Computed values

amorphous indium gallium oxide with an atomic In:Ga ratio of 3:1, O atom (bonded to 4 In; 2.61 Å from the defect) at two interstitial H from a split H2 (charge 0; as one H on metal and a hydroxyl; the metals nearest to either H are In at 1.9 Å, In at 2.4 Å, Ga at 2.4 Å, In at 2.5 Å and In at 2.9 Å); DFT (r2SCAN) (remark: such values missed their lab check; a learned potential made the glass); nuclear quadrupole coupling constant C_Q of ¹⁷O -1.72 MHz; EFG asymmetry parameter η 0.66